## Fe₄CoNi₂ in R3̄m
r2SCAN results
density: 8.30 g/cm3
decomposition energy ΔEd (compound minus competing phases): 68 meV atom⁻¹
crystal binding energy relative to isolated atoms: 4.72 eV per atom
electronic DOS g(EF): 0.88 per eV per atom

## Mg2Be8Se9S in P-4m2
r²SCAN+rVV10 results
density: 3.91 g/cm3
crystal binding energy relative to isolated atoms: 4.14 eV per atom